Simulation summary

Formula, Space group, Theory, Remark, Energy of mixing from Mg4NbO5 and Mg4NbS5 in the I4/m structure [meV/atom]
Mg4NbS4O, Cm, MACE-MPA-0 (machine-learned potential), doubtful: the cell and its end members may not have kept one structure, 102.2